Computed values

Sn$_3$HfGe$_2$Si$_2$O$_{16}$ [P1] was studied in MACE-MPA-0 (machine-learned potential), where its G$_{Hill}$ equals 15.38 GPa, its aggregate Young's modulus Y (VRH) equals 34.05 GPa and its maximum phonon frequency at Γ (simulation cell) equals 961.3 cm-1.